{"formula": "AuSn4", "case": "(010)-oriented slab, ~12 Å thick", "xc": "DFT (r2SCAN)", "remark": "doubtful", "density of states within about 0.2 eV of the Fermi level [states/eV per atom]": 0.459}
{"formula": "orthorhombic TaMn2Co3", "sg": "Cmmm, no. 65", "case": "(010)-oriented surface, 12.3-Å-thick slab", "xc": "DFT (r2SCAN)", "density of states within about 0.2 eV of the Fermi level [states/eV per atom]": 0.529, "spin polarisation near the Fermi level [%]": 20.03, "largest spin moment on one atom [μB]": 3.789}
{"formula": "tetragonal RuZn4", "sg": "I4/m, no. 87", "case": "(110)-oriented surface, 13.2-Å-thick slab", "xc": "DFT-PBEsol", "density of states within about 0.2 eV of the Fermi level [states/eV per atom]": 0.398}
{"formula": "cubic MgRuNiGa", "sg": "F-43m, no. 216", "case": "(110)-oriented surface, 8.4-Å-thick slab", "xc": "hybrid DFT (HSE06)", "remark": "doubtful", "density of states within about 0.2 eV of the Fermi level [states/eV per atom]": 0.436}
{"formula": "Y4AuCu2Zn", "sg": "R-3m", "case": "(10-10) surface, 7.1 Å film", "xc": "DFT-PBEsol", "density of states within about 0.2 eV of the Fermi level [states/eV per atom]": 0.942}
{"formula": "cubic Hf2FeCu", "sg": "Fm-3m, no. 225", "case": "(110)-oriented surface, 4.5-Å-thick slab", "xc": "DFT-PBEsol", "density of states within about 0.2 eV of the Fermi level [states/eV per atom]": 0.934, "largest spin moment on one atom [μB]": 0.000}
{"formula": "tetragonal FePd2Ni5", "sg": "I4/mmm, no. 139", "xc": "DFT-PBEsol", "density of states within about 0.2 eV of the Fermi level [states/eV per atom]": 0.924, "spin polarisation near the Fermi level [%]": -58.99, "shear modulus (Hill average) [GPa]": 94.39, "Young's modulus (Hill average) [GPa]": 247.3, "elastic constant C11 [GPa]": 306.4, "elastic constant C12 [GPa]": 170.2}
{"formula": "NbRu4CuAl4", "sg": "Amm2", "case": "(010) surface, 4.2 Å film", "xc": "BEEF-vdW", "density of states within about 0.2 eV of the Fermi level [states/eV per atom]": 0.712}
{"formula": "Mn2FeSn", "sg": "F-43m", "case": "(110) surface, 6.3 Å film", "xc": "DFT (r2SCAN)", "density of states within about 0.2 eV of the Fermi level [states/eV per atom]": 0.506, "spin polarisation near the Fermi level [%]": -11.26, "largest spin moment on one atom [μB]": 4.081}
{"formula": "orthorhombic Fe5As", "sg": "Cmmm, no. 65", "case": "(010)-oriented surface, 17.8-Å-thick slab", "xc": "hybrid DFT (HSE06)", "density of states within about 0.2 eV of the Fermi level [states/eV per atom]": 0.362, "spin polarisation near the Fermi level [%]": -19.26, "largest spin moment on one atom [μB]": 3.268}
{"formula": "TaPt2", "case": "(001)-oriented slab, ~10 Å thick, outermost Pt replaced by Pd", "xc": "DFT (r2SCAN)", "density of states within about 0.2 eV of the Fermi level [states/eV per atom]": 0.720}
{"formula": "orthorhombic HfTi2C", "sg": "Cmmm, no. 65", "case": "(100)-oriented surface, 11.4-Å-thick slab", "xc": "DFT-PBEsol", "density of states within about 0.2 eV of the Fermi level [states/eV per atom]": 1.049}